Simulation summary

According to r²SCAN, P on the Mo site at the tetragonal MoSi2(110)/TiN(001) coincidence interface (minimum-energy site, areal solute density 1/1.06 nm⁻², commensurate 6:12 surface cells, θ = 1.7°, ε(TiN) = 2.7%, -3.8%) (remark: an idealized interface, with no sites tried inside the TiN) has a nearest Si neighbor distance of the P solute of 2.31 Å, a nearest Mo neighbor distance of the P solute of 2.65 Å, a nearest Ti neighbor distance of the P solute of 2.71 Å, a nearest N neighbor distance of the P solute of 3.14 Å, a Bader charge on the P solute atom of -1.24 e and a phosphorus solute atomic volume from Voronoi analysis of 16.0 Å^3.